{"formula": "Ag₃HgSe₂", "sg": "No. 155", "xc": "HSE06", "calculated VBM–CBM gap [eV]": 0.0}
{"formula": "ScMnPt2", "sg": "P4/mmm", "case": "-2.4% biaxial strain in the (001) plane", "xc": "PBEsol+SOC", "calculated VBM–CBM gap [eV]": 0.0}
{"formula": "In4SSe3Te2", "sg": "R3m", "xc": "HSE06+D3(BJ)", "calculated VBM–CBM gap [eV]": 0.0}
{"formula": "Cs2ScI5", "sg": "P4/mmm", "case": "+1.5% uniaxial strain along [001], other dimensions held", "xc": "DSH", "calculated VBM–CBM gap [eV]": 4.7}